First-principles data

Crystal & System & Theory & Remark & Bond strength (BDE, 0 K) [eV] \\
\hline
BH$_{3}$(CO) → BH$_{3}$ + CO (gas phase) & - & r2SCAN-D4//ωB97X-D3(BJ) & not checked against measurements & 1.48 \\
the gas-phase dissociation BH(NH3) → BH + NH3 & - & r2SCAN-D4//ωB97X-D3(BJ) & not checked against measurements; a ground state's spin is unsure & 1.15 \\
vapor-phase elimination of atomic F from CHF$_{2}$Cl to give CHFCl & - & ωB97M-V//ωB97X-D3(BJ) & not checked against measurements & 5.07 \\
HNO$_{3}$ → NO$_{2}$ + OH (gas phase) & parent molecule: nitric acid & PBE0-D3(BJ)//ωB97X-D3(BJ) & not checked against measurements & 2.07 \\
gas-phase dissociation Si(O)MeCl → SiOCl + CH3 & - & PBE0-D3(BJ)//ωB97X-D3(BJ) & not checked against measurements & 3.57 \\
the gas-phase dissociation CHClBr → CHCl + Br & - & ωB97M-V//ωB97X-D3(BJ) & not checked against measurements; a ground state's spin is unsure & 2.86 \\
the gas-phase dissociation Nb(NH2) → Nb + NH2 & - & CCSD(T)//ωB97X-D3(BJ) & not checked against measurements & 3.91 \\
vapor-phase elimination of atomic O from GeOCl to give GeCl & - & B2GP-PLYP-D3(BJ)//ωB97X-D3(BJ) & not checked against measurements & 3.86 \\